DFT results

crystal	space group	system	method	remark	result	measured
Ta3SBr7	Cm	+3% [010] uniaxial strain	OFR2	-	optical reflectivity at a wavelength of 589 nm 24.67 %; refractive index n (λ = 589 nm) 2.918; k (589 nm) 0.381; refractive index n (λ = 193 nm) 2.569; k (193 nm) 1.466	-
Ba3In2O6	I4/mmm	-	PBEsol	doubtful	optical reflectivity at a wavelength of 589 nm 13.77 %	-
Zr5Cu3	P4/mmm	+1.5% biaxial strain in the (001) plane	PBEsol	-	optical reflectivity at a wavelength of 589 nm 57.62 %; refractive index n (λ = 589 nm) 3.113; k (589 nm) 3.530; refractive index n (λ = 193 nm) 1.249; k (193 nm) 2.043	-
YPd5Te	P4/mmm	-	BEEF-vdW	-	optical reflectivity at a wavelength of 589 nm 54.27 %; refractive index n (λ = 589 nm) 2.831; k (589 nm) 3.176; refractive index n (λ = 193 nm) 1.125; k (193 nm) 1.896	-
CaAu4P2	Cmmm	-	PBEsol	-	optical reflectivity at a wavelength of 589 nm 53.88 %; refractive index n (λ = 589 nm) 3.043; k (589 nm) 3.170; refractive index n (λ = 193 nm) 1.655; k (193 nm) 1.574	-
LaScAl2O6	P-3m1	-	G0W0+BSE	-	optical reflectivity at a wavelength of 589 nm 11.98 %; refractive index n (λ = 589 nm) 2.059	-
Cd2HgSSe2	P-3m1	-	r2SCAN	-	optical reflectivity at a wavelength of 589 nm 33.34 %; refractive index n (λ = 589 nm) 3.629; refractive index n (λ = 193 nm) 1.341; k (193 nm) 1.782	-
Ga3Al5N7P	P3m1	-	PBEsol	-	optical reflectivity at a wavelength of 589 nm 14.83 %; refractive index n (λ = 589 nm) 2.235; k (589 nm) 0.178; refractive index n (λ = 193 nm) 2.512; k (193 nm) 1.569	-
In	I4/mmm	-	PBEsol	-	optical reflectivity at a wavelength of 589 nm 88.70 %; refractive index n (λ = 589 nm) 1.167; k (589 nm) 6.050; refractive index n (λ = 193 nm) 0.113; k (193 nm) 1.793	refractive index = 1.39 (at 700 nm)
MgTiCdGa	Pmmm	-1.5% biaxial strain in the (010) plane	r2SCAN	-	optical reflectivity at a wavelength of 589 nm 48.14 %; refractive index n (λ = 589 nm) 3.306; k (589 nm) 2.638; refractive index n (λ = 193 nm) 0.778; k (193 nm) 2.580	-
SnGe3Se3Te	Amm2	+1% biaxial strain in the (100) plane	LDA	-	optical reflectivity at a wavelength of 589 nm 71.48 %; refractive index n (λ = 589 nm) 4.077; k (589 nm) 5.604; refractive index n (λ = 193 nm) 1.244; k (193 nm) 2.024	-
ZrPtGe2	P4/nmm	-	PBEsol	-	optical reflectivity at a wavelength of 589 nm 64.47 %; refractive index n (λ = 589 nm) 3.042; k (589 nm) 4.232; refractive index n (λ = 193 nm) 1.661; k (193 nm) 2.319	-
HgGeSe	P3m1	-	LDA	-	optical reflectivity at a wavelength of 589 nm 67.05 %; refractive index n (λ = 589 nm) 4.795; k (589 nm) 4.962; refractive index n (λ = 193 nm) 0.870; k (193 nm) 1.859; lowest Γ-point phonon frequency excluding acoustic modes (imaginary reported as negative) 95.68 cm⁻¹	-
HfV2WO10	P4	10 GPa	HSE06	doubtful: two programs disagree under PBEsol	optical reflectivity at a wavelength of 589 nm 15.17 %; k (193 nm) 1.304	-
ZrNbCN	Pmma	+0.5% (001) biaxial strain	r2SCAN	-	optical reflectivity at a wavelength of 589 nm 41.09 %; refractive index n (λ = 589 nm) 2.370; k (589 nm) 2.176; refractive index n (λ = 193 nm) 2.310; k (193 nm) 2.312	-
CaAg2Se4	I4_1/a	1 GPa	PBEsol	-	optical reflectivity at a wavelength of 589 nm 49.86 %; refractive index n (λ = 589 nm) 2.042; k (589 nm) 2.653; refractive index n (λ = 193 nm) 1.613; k (193 nm) 1.773	-
TaV2Ge2	P4/mbm	+2% uniaxial strain along [100]	optPBE-vdW	-	optical reflectivity at a wavelength of 589 nm 53.47 %; refractive index n (λ = 589 nm) 3.276; k (589 nm) 3.143; refractive index n (λ = 193 nm) 1.858; k (193 nm) 2.771	-
LaLu2TaO7	Cmcm	-	HSE06+BSE	-	optical reflectivity at a wavelength of 589 nm 13.53 %; refractive index n (λ = 589 nm) 2.164	-
TiNbAl6	Cmme	at 8 GPa	r2SCAN	-	optical reflectivity at a wavelength of 589 nm 52.63 %; k (589 nm) 2.731; refractive index n (λ = 193 nm) 1.532; k (193 nm) 3.315	-
BaLaTi2N5	P4/mmm	+0.5% [001] uniaxial strain	r2SCAN	-	optical reflectivity at a wavelength of 589 nm 21.40 %; refractive index n (λ = 589 nm) 2.550; k (589 nm) 0.612; refractive index n (λ = 193 nm) 1.969; k (193 nm) 1.271	-
β-Mo2N	-	-	r2SCAN	-	optical reflectivity at a wavelength of 589 nm 56.57 %; refractive index n (λ = 589 nm) 4.514; refractive index n (λ = 193 nm) 1.577	-
Pd2In3	P-3m1	-	TASK	-	optical reflectivity at a wavelength of 589 nm 57.91 %; refractive index n (λ = 589 nm) 3.054; k (589 nm) 3.548; refractive index n (λ = 193 nm) 1.173; k (193 nm) 1.904	-
Sn2WMoSe8	P3m1	-	rev-vdW-DF2	-	optical reflectivity at a wavelength of 589 nm 46.20 %; refractive index n (λ = 589 nm) 3.931; k (589 nm) 2.216; refractive index n (λ = 193 nm) 1.200; k (193 nm) 2.284	-
SrNiH6	R-3m	-	HSE06	doubtful: two programs disagree under PBEsol	optical reflectivity at a wavelength of 589 nm 14.31 %	-
VWTi2C4	R-3m	-	PBEsol	-	optical reflectivity at a wavelength of 589 nm 43.68 %; refractive index n (λ = 589 nm) 3.494; k (589 nm) 2.149; refractive index n (λ = 193 nm) 2.014; k (193 nm) 2.415	-
MoCl3	Pm-3m	-	MS-PBEl	-	optical reflectivity at a wavelength of 589 nm 3.725 %; refractive index n (λ = 589 nm) 0.713; k (589 nm) 0.167; refractive index n (λ = 193 nm) 1.361; k (193 nm) 1.295	-
Ta3SnO8	P2	at the lattice parameters of V3SnO8	r2SCAN	-	optical reflectivity at a wavelength of 589 nm 27.15 %; refractive index n (λ = 589 nm) 2.252; k (589 nm) 1.337; refractive index n (λ = 193 nm) 2.357; k (193 nm) 0.948	-
Al2GaSb2As	I4mm	-	PBEsol	-	optical reflectivity at a wavelength of 589 nm 70.27 %; refractive index n (λ = 589 nm) 3.832; k (589 nm) 5.312; refractive index n (λ = 193 nm) 0.662; k (193 nm) 2.437	-
SrCoMgGa2	P4/mmm	-	TM	-	optical reflectivity at a wavelength of 589 nm 50.28 %; refractive index n (λ = 589 nm) 4.064; k (589 nm) 2.655; refractive index n (λ = 193 nm) 0.953; k (193 nm) 2.017	-
TiNiAl3	P3m1	-	PBEsol	-	optical reflectivity at a wavelength of 589 nm 43.71 %; refractive index n (λ = 589 nm) 2.785; k (589 nm) 2.338; refractive index n (λ = 193 nm) 1.135; k (193 nm) 2.498	-
W2Si	P-31m	+1% biaxial strain in the (0001) plane	PBEsol	-	optical reflectivity at a wavelength of 589 nm 50.72 %; refractive index n (λ = 589 nm) 4.601; k (589 nm) 2.443; refractive index n (λ = 193 nm) 1.446; k (193 nm) 2.604	-
Cu2CoS3	Pmmn	-	r2SCAN	-	optical reflectivity at a wavelength of 589 nm 66.46 %; refractive index n (λ = 589 nm) 1.208; k (589 nm) 3.087; refractive index n (λ = 193 nm) 1.785; k (193 nm) 1.436	-